DFT results

r2SCAN meta-GGA run on Cu at the Σ5 (210)[001] symmetric tilt grain boundary in bcc W, substituting for W 0.3 Å from the boundary plane, one solute atom per 0.90 nm² (remark: this method missed its lab check) finished: energy of the segregated solute minus that of the solute on a substitutional site in bulk W = -1.68 eV
r2SCAN ΔSCF on r2SCAN+rVV10 geometries run on amorphous SiO2 with a surface OH density of 4.1 nm⁻², O atom (in C2H5OSb; bonded to C and Sb) of the adsorbed product of the step O-H* + O-Sb(OEt)2* → (O)2Sb(OEt)* + EtOH (earlier: Sb(OEt)3 binds at O-H and loses OEt as EtOH), 0.69 nm⁻² coverage (remark: not checked against measurements; one small patch, and a learned potential made the glass; the surface is metastable, as it has a lower form; the product may have lower forms; less sure, as electrons probably drifted into a level that the hole pulls down) finished: core-level O 1s binding-energy shift (relative to O bonded to C and Sb in gaseous Sb(OEt)3) = 0.07 eV, final-state (screening) part of the O 1s shift (relative to O bonded to C and Sb in gaseous Sb(OEt)3) = -0.57 eV
r2SCAN on r2SCAN+rVV10 geometries run on unsupported (111) nanosheet comprising 6 cationic layers of orthorhombic Pca21-HfO2, c-axis polarization, 1×2 cell (90 Å²) containing 1 O vacancy and 2 Al in place of Hf, the dopants in the outermost cation plane on the P− side, with 2 OH⁻ adsorbed on P+ and 2 H⁺ on P− (remark: not checked against measurements; includes a lasting rearrangement of the host; sensitive to the arrangement of H) finished: doping-induced shift of the vacuum level at the positive polar face relative to that at the negative polar face = -0.10 eV
r2SCAN on HSE06 geometries run on tetragonal rutile tin(IV) oxide, pair made of Sn-site Ga and a H interstitial, charge +1, spin 1/2, about C1 symmetry, nucleus: Sn with 6 O at 2.06 to 2.07 Å, 4.77 Å from the atom with the most spin finished: Voronoi spin population of the atom = 0.000 electrons
HSE06 ΔSCF on r2SCAN+rVV10 geometries run on hydroxylated (0001) surface of hexagonal La2O3 with 10.0 OH groups per nm², surface O atom (bonded to 2 H and 2 La; donating 2 H bonds to O; 0.3 Å above the adsorbate-free surface's top heavy atom) beside reacted HBr (split into Br (on La) and H (on O)), 0.83 nm⁻² coverage (remark: its lab check passed, but had no case like this; one of several forms of this termination; the surface is metastable, as it has a lower form; other products may be lower; a little less sure, as it converged slowly) finished: O 1s binding energy (referenced to the vacuum level of the adsorbate-free surface, calibrated to one measured line) = 536.19 eV
ωB97M-V/C-PCM//B3LYP-D4 run on the aqueous reaction HCl + Cd(OH)(SH)(H2O)2 → H2S + CdCl(OH)(H2O)2, undissociated molecules at 1 mol/L in pure water, no explicit solvent (remark: checked against only a few measurements) finished: ΔG at 25 °C = -44.9 kJ mol⁻¹
r2SCAN meta-GGA run on O vacancy close to the Si(001)/HfSiO4 interface, 0.7 Å deep in amorphous HfSiO4, measured from interface 2, the lower (001) face of Si, at a site with 2 Hf and 1 Si nearest neighbours (remark: one site in one model; shallow levels aren't counted) finished: defect charge stable across the Si bandgap = 0.00 e
r2SCAN + harmonic transition-state theory run on tantalum heminitride [P-31m, no. 162], Br interstitial migration, direction of maximum diffusivity, lying in (001), in 1 bar HBr + 1 bar H2, extrapolated from the dilute limit ignoring compound formation (remark: not checked against measurements; the lowest interstitial has a host atom off its site, which may take a high barrier to reach; in the undisturbed crystal it would dissolve less, bind to vacancies more strongly and perhaps move faster; the small cell strains the interstitial, raising its energy; the small cell strains the saddle, raising its energy; reaching this path from the most stable site may cost more) finished: log10 permeability in atoms/(m·s) at 100 °C = -103.3, log10 permeability in atoms/(m·s) at 400 °C = -50.2, log10 permeability in atoms/(m·s) at 800 °C = -25.5
HSE06 hybrid DFT run on carbon interstitial close to the amorphous Al2O3/amorphous InGaZn4O7 interface, 3.5 Å into the amorphous InGaZn4O7 from interface 2, bonded to 3 O at charge +4, bonded to 1 In + 2 O at charge +2 (remark: one site in one model; the glass itself may hold the carrier; includes a wider rearrangement of the stack; not converged with the cell's size; this method missed its lab check) finished: (+4/+2) charge transition level above the a-InGaZn4O7 VBM = 1.89 eV, trap level (+4/+2) below EC of a-InGaZn4O7 = 0.58 eV, (+4/+2) charge transition level above the a-Al2O3 VBM = 2.09 eV, trap level (+4/+2) below EC of a-Al2O3 = 3.34 eV
harmonic transition-state theory on RPBE//rev-vdW-DF2 run on reaction Rh(acac)(cod)* → Rh(cyclo[CH2CH2CHCHCH2CHCHCH])(acac)* + H* on Rh(111) precovered with 5.7 CO per nm², 1.57 nm² cell, acac: acetylacetonate, cod: 1,5-cyclooctadiene (remark: may be too fast, as any rise to the separated fragments isn't counted; the reactant is unbound in this method, so this means little) finished: 200 °C forward rate constant, log10(k/s⁻¹) = 2.4, 300 °C forward rate constant, log10(k/s⁻¹) = 4.2, 400 °C forward rate constant, log10(k/s⁻¹) = 5.5
PBEsol on HSE06 geometries run on diamond-cubic Ge [Fd-3m], Bi on Ge's site next to C on Ge's site, at the measured lattice, charge 0, spin 1/2, about C3v symmetry, nucleus: Ge with 4 Ge at 2.44 to 2.46 Å, 3.65 Å from the atom with the most spin, mean of 3 alike (remark: the isotropic part lacks core polarization) finished: ⁷³Ge Fermi contact hyperfine interaction = -9.13 MHz, anisotropic ⁷³Ge hyperfine coupling constant b (A∥ = a + 2b) = -0.38 MHz
LAK on r2SCAN geometries run on amorphous indium zinc oxide with an atomic In:Zn ratio of 5:1, Zn atom (bonded to 4 O; 3.16 Å from the defect) at interstitial H (charge -1; as H on metal; nearest metals Zn at 1.7 Å, In at 2.0 Å, Zn at 2.5 Å, Zn at 3.2 Å and In at 3.3 Å) (remark: such values missed their lab check; a learned potential made the glass; usually not the lowest form at this charge) finished: QCC C_Q for Zn-67 = -10.4 MHz
rev-vdW-DF2//r2SCAN+rVV10 run on H-covered Si(111), reaction GeCl2(g) + H* → GeHCl2* (insertion in a surface bond) at a surface Si atom, 1.15 nm² cell (remark: not checked against measurements) finished: reactant adsorption energy (negative if bound) = -0.40 eV, energy of reaction, from isolated reactants to product = -0.67 eV
LAK on r2SCAN geometries run on amorphous In-Ga-Zn-O (In:Ga:Zn = 5:1:6), Ga atom (bonded to 4 O; 3.88 Å from the defect) at an O vacancy with one H 2.6 Å away (charge -1; as H on metal; the missing O was bonded to 2 In and 2 Zn; the metals nearest to the vacant site are In at 1.6 Å, In at 1.9 Å, Zn at 2.6 Å, Zn at 2.7 Å and Zn at 2.9 Å) (remark: such values missed their lab check; a learned potential made the glass; it may ionize in a larger cell; metals trap two of the electrons, and in HSE06 such forms are almost never as stable as charge +1) finished: ⁷¹Ga NMR quadrupolar coupling parameter C_Q = 20.7 MHz
LAK with a full core hole on r2SCAN geometries run on amorphous indium zinc oxide with an atomic In:Zn ratio of 2:1, O atom (neighbours In at 2.10 Å (which has 5 O), In at 2.15 Å (3 O), In at 2.20 Å (6 O); 3.15 Å from the defect) at an O vacancy (charge 0; the missing O was bonded to 3 In; nearest metals In at 1.6 Å, In at 2.0 Å, In at 2.4 Å, Zn at 3.1 Å and In at 3.5 Å) (remark: such values missed their lab check; a learned potential made the glass) finished: chemical shift of the O K absorption edge onset vs. the same atom with the defect absent = -0.21 eV, O K-edge absorption centroid shift relative to the same atom without the defect = -0.21 eV
PBEsol on r2SCAN geometries run on WN [Pm-3m], Pd on N's site (remark: not checked against measurements) finished: E_sol(Pd) vs. bulk Pd and N2 = 4.08 eV
r2SCAN+rVV10 run on Pt(MeCp)Me3 adsorbed on bare Ni(111), coverage 1.20 per nm², intact (remark: this method missed its lab check; partly dissociated, with a bond stretched by over 18%) finished: adsorption energy, negative when adsorption is favourable = -1.96 eV
r2SCAN meta-GGA run on cobalt monosilicide [P2_13, no. 198], freestanding 0.62 nm (110) film, Si-terminated 12-layer film, both faces cut 0.58 Å above the next Co/Si layer, one-sided ordered Cl adsorption of 3.7 atoms/nm² on the top (remark: magnetic here, unlike the bulk, perhaps spuriously; functionals differ widely on its moments) finished: DOS at EF per conductor atom = 0.182 states/(eV atom)
LAK with a full core hole on r2SCAN geometries run on amorphous indium zinc oxide with an atomic In:Zn ratio of 1:3, O atom (of those within 4 Å) whose 1s level changes most at an O vacancy (charge 0) (remark: such values missed their lab check; a learned potential made the glass; most sites may ionize in a larger cell; some sites aren't minima in HSE06; some sites include a lasting rearrangement of the glass) finished: site-averaged O K-edge NEXAFS centroid for the 3 atoms with a first coordination shell of 2 In and 2 Zn (528–548 eV window, 1 eV broadening, calibrated to the experimental peak position of ZnO) = 538.61 eV, site-averaged O K-edge NEXAFS centroid for the 4 atoms with a first coordination shell of 3 In and 1 Zn (528–548 eV window, 1 eV broadening, calibrated to the experimental peak position of ZnO) = 538.18 eV, site-averaged O K-edge NEXAFS centroid for the 11 atoms with a first coordination shell of 1 In and 3 Zn (528–548 eV window, 1 eV broadening, calibrated to the experimental peak position of ZnO) = 538.44 eV, normalized first moment of the O K-edge absorption spectrum over 528–548 eV (1 eV broadening, calibrated to the measured ZnO peak, 7-site average for O bound to 4 Zn) = 538.49 eV, O K-edge onset shift relative to the same atom without the defect, averaged over 27 sites = -0.24 eV, chemical shift of the O K absorption edge onset relative to the same atom with no defect (bottom of the range over 27 sites) = -0.94 eV
r2SCAN molecular dynamics run on reconstructed bare m-HfO2 (001), with O swapped for 2 Cl at 0.9 nm⁻², recoil ejection of HfCl from the surface, single trajectory, 20.65 eV kick to the whole HfCl group along the outward normal (4 Hf-O surface bonds, Hf 1.77 Å below the topmost atom), 1.06 nm² cell at 0 K, fragment taken as the kicked atoms with the ligands they carried, less any lost on the way (remark: may be off, as the trajectory didn't conserve energy well) finished: height gained by the departing fragment at t = 117.64 fs = 3.54 angstrom, height gained by the departing fragment at t = 144.55 fs = 4.03 angstrom, height gained by the departing fragment at t = 177.55 fs = 4.50 angstrom, height gained by the departing fragment at t = 222.55 fs = 5.02 angstrom, height gained by the departing fragment at t = 273.54 fs = 5.52 angstrom
r2SCAN meta-GGA run on amorphous Ga2O3 (a-Ga2O3), O atom (of a hydroxyl; neighbours Ga at 1.86 Å (which has 4 O), Ga at 1.95 Å (5 O); H at 1.009 Å; 1.01 Å from the defect) at interstitial H (charge +1; as a hydroxyl; nearest metals Ga at 2.4 Å, Ga at 2.4 Å, Ga at 2.6 Å, Ga at 2.7 Å and Ga at 3.4 Å) (remark: not checked against measurements; a learned potential made the glass; without the cell's charged background, about 0.2 eV higher per unit of positive charge; with the core hole its sign may differ) finished: initial-state ΔBE(O 1s) vs. the O mean in the defect-free film = 0.99 eV, initial-state O 1s core-level binding energy shift relative to the same atom in the defect-free structure = 2.08 eV
r2SCAN+rVV10 run on cation-deficient wurtzite Zn0.67Mg0.33O with 4.17% of cation sites vacant to compensate In on 8.33% of cation sites, zero stress, single Zn26Mg16In4O48 SQS, lowest-energy unconstrained switching path found, 48 f.u. reversed (remark: not checked against measurements; the path passes a structure below both polar states; the saddle is unconfirmed) finished: activation barrier for ferroelectric switching = 1.8 meV per formula unit
DD-RSH-CAM run on ordered AlSb0.5As0.5 [P-4m2, no. 115], As-site Se, alloy with an ordered atomic arrangement (remark: this method missed its lab check) finished: most positive stable charge state = 1 e, lowest value of q among the stable charge states = 0.00 e
transition-state theory on r2SCAN+rVV10 run on SiOₓ (amorphous, x = 1.5, cell formula Si44O66), reaction Si-Si + HCl → Si-Cl + H-Si of one molecule with one Si-Si bond, selected typical bond: 2.33 Å, target Si coordination: 3 O and 1 Si, leaving Si coordination: 1 O and 3 Si, angles to the bond at the leaving atom: 104°, 108°, 114° (remark: not checked against measurements; the glass is a bond-switching model; other bonds change too; no tunnelling or back reaction) finished: common logarithm of the preexponential factor A in s⁻¹ (T = 900 °C, zero-point contribution included) = 11.7